At the RPBE level, B on Ge's site next to interstitial F in diamond-cubic Ge (space group Fd-3m) (at the measured lattice, charge 0, Cs symmetry) shows a bond length F-B (at the defect, 64-site cell, one k-point) of 1.485 Å.